Calculated properties

[PBEsol] (10-10)-oriented hexagonal MgNi surface in P63/mmc, hexagonal, film 4.3 angstroms in thickness: density of states within about 0.2 eV of the Fermi level = 0.781 states/eV per atom
[PBEsol] (10-10)-oriented hexagonal Zr2Ge surface in P-62m, hexagonal, film 6.4 angstroms in thickness: density of states within about 0.2 eV of the Fermi level = 1.567 states/eV per atom
[PBEsol] monoclinic Hf2Ti2N3 in C2/m, monoclinic: density of states within about 0.2 eV of the Fermi level = 0.436 states/eV per atom, shear modulus (Hill average) = 135.7 GPa, Young's modulus (Hill average) = 340.1 GPa, Poisson's ratio (Hill average) = 0.253, longitudinal speed of sound in a polycrystal = 6.431 km/s, transverse speed of sound in a polycrystal = 3.696 km/s
[r2SCAN] RuIrCu in P4/nmm, (101) surface, 10.4 Å film: density of states within about 0.2 eV of the Fermi level = 0.948 states/eV per atom
[PBEsol] (110)-oriented tetragonal Au4Ag3Al surface in P4/mmm, tetragonal, film 10.5 angstroms in thickness (remark: doubtful): density of states within about 0.2 eV of the Fermi level = 0.298 states/eV per atom
[LDA] tetragonal Co2WSi2 in I4/mmm, tetragonal: density of states within about 0.2 eV of the Fermi level = 0.761 states/eV per atom
[r2SCAN] La2Fe2P2N in C2/m, (110) surface, 6.9 Å film: density of states within about 0.2 eV of the Fermi level = 0.631 states/eV per atom
[HSE12s] (110)-oriented cubic AgCuSn surface in F-43m, cubic, film 6.4 angstroms in thickness (remark: doubtful): density of states within about 0.2 eV of the Fermi level = 0.388 states/eV per atom
[PBEsol] FePt2 in I4/mmm: density of states within about 0.2 eV of the Fermi level = 0.776 states/eV per atom, mean Fermi velocity = 4.843 10⁵ m/s, spin polarisation near the Fermi level = -17.81 %, largest spin moment on one atom = 2.984 μB
[PBEsol] RhBi2 in P21/c, (010) surface, 10.2 Å film: density of states within about 0.2 eV of the Fermi level = 0.524 states/eV per atom
[PBEsol] Ca2Ag3In2 in C2/m, (001) surface, 19.6 Å film: density of states within about 0.2 eV of the Fermi level = 0.550 states/eV per atom
[r2SCAN+SOC] (110)-oriented tetragonal Pt surface in I4/mmm, tetragonal, film 16.6 angstroms in thickness: density of states within about 0.2 eV of the Fermi level = 1.145 states/eV per atom
[r2SCAN] AgCu9 in Cmmm: density of states within about 0.2 eV of the Fermi level = 0.288 states/eV per atom
[HSE06] (001)-oriented orthorhombic Pd2Al surface in Pnma, orthorhombic, film 3.9 angstroms in thickness (remark: doubtful): density of states within about 0.2 eV of the Fermi level = 0.311 states/eV per atom
[HSE06] (100)-oriented orthorhombic Pd4Ge surface in Cmmm, orthorhombic, film 8.0 angstroms in thickness: density of states within about 0.2 eV of the Fermi level = 0.289 states/eV per atom
[PBEsol] (110)-oriented tetragonal TiMoSn surface in I4/mmm, tetragonal, film 8.9 angstroms in thickness: density of states within about 0.2 eV of the Fermi level = 0.951 states/eV per atom